Computed values

| Crystal | Space group | Theory | Calculated E_g [eV] |
|---|---|---|---|
| Cu9Ga2IrPt4 | Cmmm, orthorhombic | HSE06 hybrid DFT | 0.0 |